Compound & Case & Functional & Remark & Energy of the transition state relative to the neutral dangling bond alone and H2O in the gas [eV] \\
\hline
Ge3≡Ge• dangling bond near the GeO$_{2}$/Ge(001) interface & 1.5 Å into the Ge from interface 2, total charge 0, reaction: Ge• + H2O → Ge-OH + H & RPBE & one path at one site in one model; more than one step, with one saddle converged; no saddle lies above both ends; not checked against measurements & 2.29 \\
C_2O≡Si• near the interface of SiO$_{2}$ on 3C-SiC(001) & 0.8 Å into the 3C-SiC from interface 1, total charge 0, reaction: Si• + H2O → Si-OH + H & HSE06 & one path at one site in one model; the bonds that change differ from those named; a higher saddle may be missing; not checked against measurements & 2.37 \\